Computed values

With PBEsol, we obtain for Ir diffusion along the (11-21)[1-100] symmetric tilt grain boundary in hcp Ru (remark: the same calculation in r2SCAN missed its lab check) a ΔE_seg (reference: most stable solute site in bulk Ru, negative = segregation favored) of 0.00 eV.